DFT results

r2SCAN run on melilite-type Ca2ZnGe2O7 finished: energy separation between the two highest valence bands = 0.00 eV